r2SCAN+rVV10 gives one C atom interacting with a free-standing 1H-MoS2 monolayer containing one V_S on its top face (where it lands from below) (remark: bonds of the sheet break open) a calculated electronic bandgap at the Gamma point (periodic sheet, 80 atoms) of 1.24 eV.
r2SCAN+rVV10 predicts that a lone Cl atom on free-standing monolayer h-BN with a four-atom defect hole consisting of one B site and its three neighbouring sites (at the saddle point for passage through the sheet) (remark: bonds of the sheet break open) has a calculated electronic bandgap at the Gamma point (periodic sheet, 68 atoms) of 0.17 eV.
r2SCAN+rVV10 predicts that free-standing monolayer 1H-MoS2 with a vacancy of one Mo and three of its S neighbours (cut from the upper face) (repeating cell of 77 sheet atoms) (remark: the defect has reconstructed, with an atom moved to another site) has a calculated gap between the filled and empty levels at Γ of 0.98 eV.
HSE06-D3(BJ) on r2SCAN+rVV10 geometries predicts that a single S atom on a pristine freestanding 1H-WSe2 monolayer (at the saddle point for passage through the sheet) (remark: bonds of the sheet break open; the guest pulls one of the sheet's atoms from its place) has a calculated electronic bandgap at the Gamma point (periodic sheet, 81 atoms) of 1.30 eV.